Computed values

detailed balance with unit sticking on rev-vdW-DF2 gives CH3CH2CH2CH3 adsorbed on Al/Sc-terminated Al3Sc(111) (remark: this method missed its lab check on binding energies) a log10(k$_{des}$/s⁻¹) at 200 °C of 11.5, a log10(k$_{des}$/s⁻¹) at 300 °C of 12.2 and a log10(k$_{des}$/s⁻¹) at 400 °C of 12.6. ωB97M-V//ωB97X-D3(BJ) gives the gas-phase dissociation InCl3(thf)⁻ (in loosely held pieces) → InCl3⁻ + THF (thf: tetrahydrofuran) (remark: not checked against measurements) a dissociation energy (T = 0 K) of 0.30 eV. HSE06 on r2SCAN geometries gives an O atom (bonded to 3 In and 1 Zn; 2.76 Å from the defect) at interstitial H (charge -1; as a hydroxyl; nearest metals Zn at 2.5 Å, In at 2.5 Å, In at 2.5 Å, In at 2.7 Å and Zn at 2.9 Å) in amorphous In-Ga-Zn-O (In:Ga:Zn = 4:2:3) (remark: such values missed their lab check; a learned potential made the glass; it may ionize in a larger cell; metals trap two of the electrons, and in HSE06 such forms are almost never as stable as charge +1; the sign means little, as η is near 1) a ¹⁷O quadrupole coupling C_Q (eQV_zz/h) of -1.75 MHz. PBEsol gives an atomic O adsorbate on the (0001)-oriented surface of Ru (#194) (unreconstructed, with the A step (close-packed, with a square microfacet), on the vicinal (01-19) surface with terraces 10.5 Å wide on average, between A and B steps in turn, one O per 8.1 Å of step, with O at the step, in an hcp hollow, bonded to 1 Ru of the terrace and 2 Ru of the step's foot) a vertical position with respect to the bulk-terminated step edge (positive upward) of -0.94 angstrom, a lateral offset from the unrelaxed step edge toward the lower terrace of 2.43 angstrom and a shortest O-Ru interatomic distance of 1.97 angstrom. RPBE//rev-vdW-DF2 predicts that HCO* → CH* + O* on Ir(111) (remark: not checked against measurements) has a reaction energy with each species adsorbed separately of -0.12 eV. transition-state theory on ωB97M-V//r2SCAN+rVV10 predicts that the reaction MoF6 → MoF5* + F* (with one of the surface's OH pulled off it and onto the Mo, so that the unit has no bond to the surface) on model native oxide of Mo: a-MoO$_3$, 4.1 OH nm⁻² (10 Pa gas pressure, 1.46 nm² cell) (remark: r2SCAN+rVV10 missed its lab check on sticking probabilities; a product has no bond to the surface, and might desorb; from a constrained structure, not a true saddle; one patch of a glass that a learned potential made; with estimated vibrations) has a log10(k_−1/s⁻¹) for the reverse step at 250 °C of 6.1. HSE06 predicts that C at an interstitial site (C$_{\mathrm{i}}$) in β-Si$_3$N$_4$ (charge -1, spin 1/2, about Cs symmetry, nucleus: N with 3 Si at 1.69 to 1.78 Å, 2.48 Å from the atom with the most spin, mean of 2 alike) has a ¹⁴N Fermi contact hyperfine constant of 1.85 MHz, a nitrogen-14 anisotropic hyperfine parameter (A∥ − a)/2 of 2.03 MHz, a ¹⁴N quadrupole coupling constant e²qQ/h of -2.18 MHz, a quadrupolar asymmetry parameter η$_Q$ of 0.07, a Voronoi spin population of the atom of 0.032 electrons and a s-orbital spin population in the atom's PAW sphere of 0.001 electrons. r2SCAN-D4//PBE0-D3(BJ) predicts that the gas-phase reaction AlHMe2 + H2O → AlMe2(OH) + H2 (remark: not checked against measurements) has a reaction enthalpy at 298 K of -137.6 kJ mol⁻¹.